Simulation summary

## bimolecular surface reaction of MoO₂F₂ and Si(CH₃)₃ adsorbates to MoO₂F and SiF(CH₃)₃ adsorbates on the (110) face of molybdenum
optB88-vdW//rev-vdW-DF2 results
remark: the same calculation in rev-vdW-DF2 missed its lab check; a lower minimum lies just before the saddle; only an estimate, as no saddle converged; further bonds break past the saddle
transition-state energy relative to the separately adsorbed reactants: 1.51 eV

## reaction Ru(CH2CHCHCH2)(PhEt)* + O* → Ru(PhEt)* + CH2CHCHCH2O* on Ru(0001), PhEt: ethylbenzene
RPBE//rev-vdW-DF2 results
remark: only an estimate, as no saddle converged
transition-state energy relative to the separately adsorbed reactants: 2.14 eV

## reaction Mo(N(CH3)2)2* + H* → Mo(N(CH3)2)* + HN(CH3)2* on Si-terminated hexagonal MoSi2(10-11)
rev-vdW-DF2 results
remark: this method missed its lab check; a lower path, on which other bonds change too, may exist
transition-state energy relative to the separately adsorbed reactants: 1.63 eV

## the reaction H2O* + I* → HI* + OH* on Ir(111)
rev-vdW-DF2 results
remark: this method missed its lab check
transition-state energy relative to the separately adsorbed reactants: 2.09 eV

## reaction Rh(EtCp)(chd)* + O* → Rh(EtCp)* + cyclo[CH(O)CH2CH2CHCHCH]* on Rh(111), chd: 1,3-cyclohexadiene
optB88-vdW//rev-vdW-DF2 results
remark: the same calculation in rev-vdW-DF2 missed its lab check; the path may rise further; only an estimate, as no saddle converged
transition-state energy relative to the separately adsorbed reactants: 0.84 eV

## the reaction Al(CH3)2ClF* + TiF3* → Ti(CH3)F3* + Al(CH3)ClF* on Al-terminated Al3Ti(110)
rev-vdW-DF2 results
remark: this method missed its lab check; a lower minimum lies just before the saddle
transition-state energy relative to the separately adsorbed reactants: 1.17 eV

## conversion of Al(N(CH₃)₂)3* and RhCl(CO)₂* into Al(N(CH₃)₂)3Cl* and Rh(CO)₂* on aluminum/rhodium-terminated RhAl(110)
optB88-vdW//rev-vdW-DF2 results
remark: the same calculation in rev-vdW-DF2 missed its lab check
transition-state energy relative to the separately adsorbed reactants: 1.10 eV

## NH₃* + Cl* → NH₂* + HCl* step on the (110) surface of W
rev-vdW-DF2 results
remark: this method missed its lab check; only an estimate, as no saddle converged
transition-state energy relative to the separately adsorbed reactants: 1.76 eV

## the reaction Al(CH3CH(CH2)CH3)3* + Ti(CH3)Cl3* → Al(CH3CH(CH2)CH3)3Cl* + Ti(CH3)Cl2* on Al-terminated γ-TiAl(110)
optB88-vdW//rev-vdW-DF2 results
remark: the same calculation in rev-vdW-DF2 missed its lab check; the saddle is only one stage's, and another may be higher; DFT didn't follow the whole path
transition-state energy relative to the separately adsorbed reactants: 0.36 eV